## ordered In0.25Al0.75P (P-43m, #215), palladium on the indium site, ordered alloy
r2SCAN results
remark: the spin is unsure
unpaired electrons (charge +2): 1
unpaired electrons (charge -2): 1
local moment on the Pd atom (charge +2, in its PAW sphere): 0.23 μB
local moment on the Pd atom (charge -2, in its PAW sphere): 0.37 μB

## ordered Hf0.5Zr0.5O2 (P-1, #2), cobalt on the zirconium site, ordered alloy
r2SCAN results
unpaired electrons (charge +1): 2
unpaired electrons (charge -1): 4
unpaired electrons (charge -2): 3
unpaired electrons (charge -3): 2
local moment on the Co atom (charge +1, in its PAW sphere): 1.33 μB
local moment on the Co atom (charge -1, in its PAW sphere): 3.02 μB

## ordered Mg0.5Zn0.5Se (P-4m2, #115), gallium on the magnesium site, ordered alloy
r2SCAN+rVV10 results
unpaired electrons (charge +1): 0.0
unpaired electrons (charge 0): 1